Computed values

Crystal; Space group; System; Functional; Electron affinity [eV]
ZrSnS4; P21; (100) surface, 6.2 Å film; HSE06 hybrid DFT; 4.81